Computed values

Crystal, Space group, Case, Functional, Remark, Result
Y₄As₂S₃, "P6̄m2, #187", "Zr on the Y site (Zr_Y) (6-fold site), 1 in every 12 substituted", r²SCAN, -, cell parameter a 8.234 Å; lattice constant c 3.841 Å; average distance from the impurity site to the 6 nearest atoms 2.574 Å; relative change in volume per atom -2.033 %
spinel zinc indate, "Fd3̄m, #227", -, r²SCAN, doubtful: it includes the strain energy of another functional's geometry, formation energy per atom -1.78 eV per atom
Y2Sc2Si3, P-6m2, -, DFT-LDA, -, DOS within ~0.4 eV of E_F 0.569 states/eV per atom
ordered Ba₀.₇₅Sr₀.₂₅S, "Pm3̄m, #221", -, PET-MAD-S 1.6 (machine-learned potential), -, cell volume per atom 31.8 Å³/atom
M'-lutetium orthotantalate (010), "P2/c, #13", 16.2 Å thick layer, GGA-PBE, -, calculated minimum vertical band gap 4.188 eV
ordered CdS₀.₂Se₀.₄Te₀.₄, "R3m, #160", -, Stillinger-Weber (force field), -, B_0 49 GPa
RhMn (110), "Pm3̄m, #221", 12.7 Å thick layer, GGA-PBEsol, -, net spin moment 2.04 μ_B/atom
hafnium(III) nitride (HfN), "P6₃mc, #186", -, GGA-PBE, -, DOS within ~0.2 eV of E_F 0.669 states/eV per atom; Fermi velocity averaged over the Fermi surface 4.272 10⁵ m/s
ordered Ga₀.₅Al₀.₅As₀.₅Sb₀.₅ (112̄0), "P3m1, #156", 6.3 Å thick layer, GGA-PBE, -, electron affinity (EA) 4.42 eV
ordered Sn₀.₇₅Si₀.₂₅C, "P4̄3m, #215", -, PET-OMAD-S (machine-learned potential), -, longitudinal acoustic velocity (polycrystalline average) 6.505 km s⁻¹; v_t (polycrystal) 3.749 km s⁻¹; elastic Debye temperature θ_D 510.2 K
RuRe (101̄0), "P3̄m1, #164", 9.5 Å thick layer, GGA-PBEsol, -, work function φ 4.80 eV
Si2CGe, Pmn21, "(100) surface, 6.8 Å film", GGA-PBEsol, -, surface energy per unit area 1.25 J/m^2
Li₁₂Cl₉IBr₂, "C2/m, #12", -, DFT-LDA, -, cell volume per atom 17.0 Å³/atom
ordered HfTa₁.₅Nb₀.₅C₃, "Pm, #6", -, vdW-DF2, -, DOS within ~0.4 eV of E_F 0.289 states/eV per atom
Ta₃MnNa₂O₈, "R3m, #160", -, PET-OMat-S (machine-learned potential), -, C44 28.05 GPa; Γ-point frequency of the computational cell's topmost phonon branch 656.8 1/cm; ν (Hill average) 0.367; longitudinal acoustic velocity (polycrystalline average) 4.737 km s⁻¹; v_t (polycrystal) 2.171 km s⁻¹; elastic Debye temperature θ_D 309.7 K
ordered Zr₀.₅Ti₀.₅GeSi (100), "C2, #5", 8.7 Å thick layer, rSCAN, -, DOS within ~0.2 eV of E_F 0.448 states/eV per atom